tetragonal AgCd2GaTe4 [I-42m, #121] by r²SCAN+rVV10 → phonon free energy at 50 K 18 meV atom⁻¹, phonon free energy at 100 K 10 meV atom⁻¹, phonon free energy at 200 K -21 meV atom⁻¹, phonon free energy at 298 K -63 meV atom⁻¹, phonon free energy at 600 K -237 meV atom⁻¹, phonon free energy at 1000 K -528 meV atom⁻¹
orthorhombic CaCu2O4 [Pmna, #53] by r²SCAN → maximum phonon wavenumber 715 cm⁻¹, maximum longitudinal phonon frequency at the Gamma point 715 cm⁻¹, first moment of the normalized phonon density of states 371 cm⁻¹, Debye temperature θD from the average phonon frequency 712 K, largest gap in the phonon spectrum 18 cm⁻¹, zero-point energy (ZPE) 69.0 meV atom⁻¹
trigonal Bi2In2Se5 [P-3m1, #164], hole carriers by HSE06 with spin–orbit coupling → 600 K Seebeck coefficient when doped to 1e+18 carriers per cubic centimeter 13 uV/K, 600 K Seebeck coefficient when doped to 1e+19 carriers per cubic centimeter 13 uV/K, 600 K Seebeck coefficient when doped to 1e+20 carriers per cubic centimeter 17 uV/K, 600 K Seebeck coefficient when doped to 1e+21 carriers per cubic centimeter 26 uV/K
tetragonal Y2IrO6 [P42/mnm, #136] by r²SCAN (remark: without LO-TO splitting) → highest optical phonon frequency at Γ 765 cm⁻¹
monoclinic molybdenum ditelluride (MoTe2) [P21/m, #11], at T = 600 K by r²SCAN+rVV10 → size of cubic forces relative to harmonic forces in per cent for classical thermal motion 22, Γ_4ph as a percentage of Γ_total for heat-carrying phonons 5, coherences' conductivity κC as a percentage of total lattice thermal conductivity 2
tetragonal Ga2GeS [I-42d, #122] by r²SCAN → rms atomic displacement of gallium per Cartesian direction at 0 K 0.045 angstrom, rms atomic displacement of germanium per Cartesian direction at 0 K 0.042 angstrom, rms atomic displacement of sulfur per Cartesian direction at 0 K 0.050 angstrom
tetragonal Zr3Pt4Sb4 [I-42m, #121] by HSE06 with spin–orbit coupling → ni(600 K) 2.1e+14 cm⁻³, ni(900 K) 3.7e+16 cm⁻³
tetragonal Sr2ScO3Cl [P4/nmm, #129] by HSE → high-frequency dielectric constant 3.43, index of refraction (n) 1.85, birefringence Δn 0.002, sub-bandgap reflectance 0.089, αel 12.5 Å³ per formula unit